Simulation summary

Q: What does DD-r²SCAN give for a lithium substitutional on aluminum in alpha-alumina (space group R3̄c) (net spin 1 μB at charge +1 and 0 μB at charge 0)?
A: The (+/0) charge transition level above the VBM is 1.85 eV and the (+/0) charge transition level below the CBM is 8.30 eV.

Task: estimate the DD-r²SCAN result for a scandium substitutional on silicon next to a missing carbon atom in 4H-silicon carbide (space group P6₃mc) (on the hexagonal site of C and the quasi-cubic site of Si, net spin 0 μB at charge -1 and 1 μB at charge -2) (remark: the spin is unsure).
Answer: (-/2-) charge transition level above the VBM 2.78 eV and (-/2-) charge transition level below the CBM 0.72 eV

Task: estimate the r2SCAN result for an oxygen divacancy in baddeleyite-type hafnium oxide (on the O site with 4 Hf neighbours at a mean 2.20 Å and the O site with 4 Hf neighbours at a mean 2.20 Å, net spin 1 μB at charge -1 and 0 μB at charge -2) (remark: the spin is unsure; this method missed its lab check).
Answer: (-/2-) charge transition level above the VBM 4.45 eV and (-/2-) charge transition level below the CBM 0.13 eV